First-principles data

r²SCAN predicts that rhombohedral La$_{2}$Ru$_{3}$Os in R$\bar{3}$m has a shear modulus of 33 GPa and a Young's modulus of 92 GPa. r²SCAN gives Ni7CuSi4 in Pm a shear modulus of 69 GPa and a Young's modulus of 187 GPa. r²SCAN gives tetragonal HfNbAl$_{2}$ in I4/mmm a shear modulus of 67 GPa and a Young's modulus of 173 GPa. r²SCAN gives orthorhombic CaAl$_{2}$O$_{4}$ in Pnma a shear modulus of 72 GPa and a Young's modulus of 184 GPa. r2SCAN+rVV10 predicts that Bi2RuSbO14Se2 in P-31c, trigonal has a shear modulus of 23 GPa and a Young's modulus of 57 GPa. r²SCAN gives Ir2SnTe in P-6m2 a shear modulus of 59 GPa and a Young's modulus of 158 GPa. r2SCAN+U predicts that perovskite CuSeO$_{3}$ in Pnma has a shear modulus of 40 GPa and a Young's modulus of 99 GPa. r2SCAN+U gives monoclinic Rb$_{2}$SrPbF$_{6}$ in P2$_{1}$/c a shear modulus of 15 GPa and a Young's modulus of 41 GPa. r²SCAN predicts that monoclinic Ta$_{6}$Nb$_{5}$V$_{3}$B$_{8}$C$_{8}$ in Cm has a shear modulus of 223 GPa and a Young's modulus of 539 GPa. r²SCAN predicts that orthorhombic HfNi in Pnma has a shear modulus of 39 GPa and a Young's modulus of 108 GPa. r²SCAN predicts that NaW2O5(AsO4) in P212121 has a shear modulus of 36 GPa and a Young's modulus of 87 GPa. r²SCAN predicts that tetragonal Ta$_{2}$W$_{9}$Sn in I4/mmm has a shear modulus of 121 GPa and a Young's modulus of 313 GPa. r2SCAN+D4 predicts that orthorhombic Lu$_{2}$YC in Immm has a shear modulus of 45 GPa and a Young's modulus of 109 GPa. r²SCAN predicts that trigonal KSr$_{2}$NF$_{2}$ in P$\bar{3}$m1 has a shear modulus of 31 GPa and a Young's modulus of 77 GPa. r2SCAN+rVV10 gives hexagonal NaSnP in P6$_{3}$mc a shear modulus of 23 GPa and a Young's modulus of 57 GPa. r2SCAN+rVV10 predicts that rhombohedral Li$_{4}$HgSn$_{3}$F$_{18}$ in R$\bar{3}$ has a shear modulus of 30 GPa and a Young's modulus of 77 GPa. r2SCAN+D4 predicts that monoclinic Y$_{2}$Te$_{3}$ in C2/m has a shear modulus of 11 GPa and a Young's modulus of 28 GPa. r2SCAN+rVV10 gives orthorhombic KLa$_{2}$Te$_{3}$ in Immm a shear modulus of 23 GPa and a Young's modulus of 58 GPa. r²SCAN gives cubic ThPaO$_{4}$ in Fd$\bar{3}$m a shear modulus of 94 GPa and a Young's modulus of 242 GPa. r²SCAN gives Hf10Nb6C15 in Im-3m a shear modulus of 187 GPa and a Young's modulus of 451 GPa. r²SCAN gives orthorhombic KCuS in Pnma a shear modulus of 5 GPa and a Young's modulus of 14 GPa. r2SCAN+rVV10 gives hexagonal CsNi$_{12}$Ge$_{4}$Te$_{8}$ in P$\bar{6}$m2 a shear modulus of 11 GPa and a Young's modulus of 29 GPa. r²SCAN predicts that tetragonal Ba$_{4}$Zn$_{2}$O in P4/nmm has a shear modulus of 6 GPa and a Young's modulus of 16 GPa. r²SCAN predicts that trigonal Ga$_{11}$AlO$_{18}$ in P3 has a shear modulus of 107 GPa and a Young's modulus of 280 GPa. r²SCAN predicts that PdCrO4 in Cmmm has a shear modulus of 98 GPa and a Young's modulus of 260 GPa. r²SCAN predicts that rhombohedral Ni$_{2}$InSnO$_{6}$ in R3 has a shear modulus of 78 GPa and a Young's modulus of 205 GPa. r2SCAN+rVV10 gives tetragonal CsPt$_{3}$Ga$_{4}$ in P4/mmm a shear modulus of 15 GPa and a Young's modulus of 39 GPa. r²SCAN predicts that orthorhombic Mo$_{4}$SiB$_{2}$ in Cmmm has a shear modulus of 112 GPa and a Young's modulus of 298 GPa. r²SCAN predicts that RbSbF6 in R-3 has a shear modulus of 10 GPa and a Young's modulus of 26 GPa. r²SCAN predicts that Lu2Al2S2F7 in I4/mmm has a shear modulus of 61 GPa and a Young's modulus of 154 GPa. r2SCAN+rVV10 gives triclinic Cs$_{6}$Pb$_{5}$InBr$_{18}$ in P$\bar{1}$ a shear modulus of 7 GPa and a Young's modulus of 17 GPa. r2SCAN+rVV10 predicts that trigonal SrLuMgGa$_{2}$S$_{6}$F in P312 has a shear modulus of 29 GPa and a Young's modulus of 74 GPa.